Computed values

1. gas-phase electron–ZnCl(NiPr2) collision process yielding the Zn(NiPr2)⁺ fragment ion, a neutral Cl atom and 2 free electrons: ωB97M-V//ωB97X-D3(BJ) (remark: not checked against measurements; a ground state's spin is unsure) thermochemical threshold energy at 0 K 11.67 eV
2. the gas-phase dissociative electron attachment e⁻ + AsMe2(NCO) → AsMe2⁻ + NCO: r2SCAN-D4//ωB97X-D3(BJ) (remark: not checked against measurements) thermochemical threshold energy at 0 K 2.80 eV
3. gas-phase electron–PtO2 collision process yielding the PtO⁺ fragment ion, a neutral O atom and 2 free electrons: r2SCAN-D4//ωB97X-D3(BJ) (remark: not checked against measurements) thermochemical threshold energy at 0 K 15.10 eV
4. the gas-phase dissociative electron attachment e⁻ + Hf(NHMe)4 → Hf(NHMe)3 + NHMe⁻: PBE0-D3(BJ)//ωB97X-D3(BJ) (remark: not checked against measurements) thermochemical threshold energy at 0 K 3.82 eV
5. free-electron capture by gas-phase B2Br4 with loss of neutral BBr2 to form BBr2⁻, parent molecule: diboron tetrabromide: B2GP-PLYP-D3(BJ)//ωB97X-D3(BJ) (remark: not checked against measurements) thermochemical threshold energy at 0 K 2.81 eV
6. gas-phase electron–C6F6 collision process yielding the C6F5⁺ fragment ion, a neutral F atom and 2 free electrons, parent molecule: hexafluorobenzene: B2GP-PLYP-D3(BJ)//ωB97X-D3(BJ) (remark: this method's mean absolute error is over its lab check's limit; a ground state's spin is unsure) thermochemical threshold energy at 0 K 14.90 eV
7. the gas-phase dissociative electron attachment e⁻ + Co(acac)3 → Co(acac)2⁻ + acac, acac: acetylacetonato: PBE0-D3(BJ)//ωB97X-D3(BJ) (remark: not checked against measurements; a ground state's spin is unsure) thermochemical threshold energy at 0 K 1.46 eV
8. dissociative electron ionisation of an isolated ReBr4 molecule giving neutral ReBr3, Br⁺ and 2 outgoing electrons: ωB97M-V//ωB97X-D3(BJ) (remark: not checked against measurements) thermochemical threshold energy at 0 K 14.25 eV
9. the gas-phase dissociative ionization e⁻ + InMe(OH)2 → InMe(OH) + OH⁺ + 2 e⁻: B2GP-PLYP-D3(BJ)//ωB97X-D3(BJ) (remark: not checked against measurements) thermochemical threshold energy at 0 K 16.64 eV
10. the gas-phase dissociative electron attachment e⁻ + VOCl2 → VOCl⁻ + Cl: ωB97M-V//ωB97X-D3(BJ) (remark: not checked against measurements) thermochemical threshold energy at 0 K 2.20 eV
11. gas-phase DEA reaction ReOF2 + e⁻ → ReOF⁻ + F: ωB97M-V//ωB97X-D3(BJ) (remark: not checked against measurements) thermochemical threshold energy at 0 K 3.22 eV
12. gas-phase dissociative electron attachment e⁻ + SiH2MeCl → SiH2Cl⁻ + CH3: B2GP-PLYP-D3(BJ)//ωB97X-D3(BJ) (remark: not checked against measurements) thermochemical threshold energy at 0 K 2.06 eV
13. gas-phase electron–RuO3 collision process yielding the RuO2⁺ fragment ion, a neutral O atom and 2 free electrons: r2SCAN-D4//ωB97X-D3(BJ) (remark: not checked against measurements) thermochemical threshold energy at 0 K 14.58 eV
14. gas-phase DEA reaction RuF2Cl2 + e⁻ → RuFCl2⁻ + F: CCSD(T)//ωB97X-D3(BJ) (remark: not checked against measurements; a large triples correction; a ground state's spin is unsure) thermochemical threshold energy at 0 K -0.49 eV
15. gas-phase dissociative electron attachment e⁻ + InHMe2 → InHMe⁻ + CH3: r2SCAN-D4//ωB97X-D3(BJ) (remark: not checked against measurements) thermochemical threshold energy at 0 K 1.24 eV
16. gas-phase dissociative electron attachment e⁻ + MeSH → CH2SH⁻ + H, parent molecule: methanethiol: B2GP-PLYP-D3(BJ)//ωB97X-D3(BJ) (remark: not checked against measurements) thermochemical threshold energy at 0 K 3.46 eV
17. gas-phase dissociative electron attachment e⁻ + CH2SiMe3 → SiMe3 + CH2⁻, parent molecule: trimethylsilylmethyl radical: ωB97M-V//ωB97X-D3(BJ) (remark: not checked against measurements) thermochemical threshold energy at 0 K 3.78 eV
18. dissociative electron capture by gaseous WCl4(NH2) to give WCl3(NH2) + Cl⁻: r2SCAN-D4//ωB97X-D3(BJ) (remark: not checked against measurements) thermochemical threshold energy at 0 K -0.02 eV
19. dissociative electron attachment to gas-phase Se(OH) giving OH⁻ and Se: B2GP-PLYP-D3(BJ)//ωB97X-D3(BJ) (remark: not checked against measurements) thermochemical threshold energy at 0 K 1.02 eV
20. dissociative electron ionisation of an isolated CrF4 molecule giving neutral CrF3, F⁺ and 2 outgoing electrons: r2SCAN-D4//ωB97X-D3(BJ) (remark: not checked against measurements) thermochemical threshold energy at 0 K 21.88 eV
21. electron-induced dipolar dissociation of gaseous NbF3 into F⁻ and NbF2⁺: r2SCAN-D4//ωB97X-D3(BJ) (remark: not checked against measurements; a ground state's spin is unsure) thermochemical threshold energy at 0 K 10.74 eV
22. gas-phase dissociative ionization e⁻ + AlH(vinyl) → AlH + C2H3⁺ + 2 e⁻: r2SCAN-D4//ωB97X-D3(BJ) (remark: not checked against measurements) thermochemical threshold energy at 0 K 11.21 eV
23. NH⁻ + CO fragmentation channel in DEA to gaseous HNCO, parent molecule: isocyanic acid: CCSD(T)//ωB97X-D3(BJ) (remark: not checked against measurements) thermochemical threshold energy at 0 K 3.32 eV
24. OH⁻ + Lu(OH) fragmentation channel in DEA to gaseous Lu(OH)2: B2GP-PLYP-D3(BJ)//ωB97X-D3(BJ) (remark: not checked against measurements) thermochemical threshold energy at 0 K 2.74 eV
25. gas-phase dissociative electron attachment e⁻ + Ga(EtCp) → Ga + EtCp⁻: CCSD(T)//ωB97X-D3(BJ) (remark: not checked against measurements) thermochemical threshold energy at 0 K 1.88 eV
26. the gas-phase dissociative electron attachment e⁻ + GeH3F → GeH3⁻ + F: CCSD(T)//ωB97X-D3(BJ) (remark: not checked against measurements) thermochemical threshold energy at 0 K 3.77 eV
27. dissociative electron ionisation of an isolated SnBrI3 molecule giving neutral SnBrI2, I⁺ and 2 outgoing electrons: B2GP-PLYP-D3(BJ)//ωB97X-D3(BJ) (remark: not checked against measurements) thermochemical threshold energy at 0 K 12.58 eV
28. OCH2CF3⁻ + AlCl2 fragmentation channel in DEA to gaseous AlCl2(OCH2CF3): B2GP-PLYP-D3(BJ)//ωB97X-D3(BJ) (remark: not checked against measurements) thermochemical threshold energy at 0 K 2.55 eV
29. gas-phase dissociative electron attachment e⁻ + CH2CHO → CH2=C=O + H⁻, parent molecule: vinoxy radical: r2SCAN-D4//ωB97X-D3(BJ) (remark: not checked against measurements) thermochemical threshold energy at 0 K 0.91 eV
30. the gas-phase dissociative electron attachment e⁻ + TiF(OH)3 → Ti(OH)3⁻ + F: PBE0-D3(BJ)//ωB97X-D3(BJ) (remark: not checked against measurements) thermochemical threshold energy at 0 K 5.62 eV
31. gas-phase dipolar dissociation e⁻ + ReF → Re⁺ + F⁻ + e⁻: ωB97M-V//ωB97X-D3(BJ) (remark: not checked against measurements; unsure, as CCSD(T) disagrees; includes a large, rough spin-orbit shift; a ground state's spin is unsure) thermochemical threshold energy at 0 K 9.11 eV
32. the gas-phase dissociative ionization e⁻ + Ni(C2H4)(CO) → Ni(CO) + C2H4⁺ + 2 e⁻: PBE0-D3(BJ)//ωB97X-D3(BJ) (remark: not checked against measurements) thermochemical threshold energy at 0 K 11.94 eV